- amorphous SiO2 with 4.1 OH per nm², band of the bend of CH bonded to two C and Hf (mixed with the C-C stretch of CH bonded to two C and Hf; the highest in wavenumber of 5 such; 2 modes per cell) at the reacting site before the step O-H* + O-Hf(C5H5)(NMe2)2* → (O)2Hf(C5H5)(NMe2)* + HNMe2 (earlier: HfCp(NMe2)3 binds at O-H and loses NMe2 as HNMe2), 1.5 nm² cell: rev-vdW-DF2 (remark: such values missed their lab check in r2SCAN+rVV10; one small patch, and a learned potential made the glass) harmonic wavenumber (intensity-weighted mean) 1426 cm-1
- H-passivated Si(100)-2×1 surface made up of H–Si–Si–H dimers, band of the N-C stretch of CH2 bonded to C and N (mixed with the N-C stretch of CH3 bonded to N; skeletal bend at Hf bonded to three N and Si; the higher in wavenumber of 2 such; 3 modes per cell) at the reacting site after the step Si-H* + Hf(NEtMe)4 → Si-Hf(NEtMe)3* + HNEtMe, simulation cell of 1.2 nm²: PBEsol (remark: the product may have lower forms) harmonic wavenumber (intensity-weighted mean) 1163 cm-1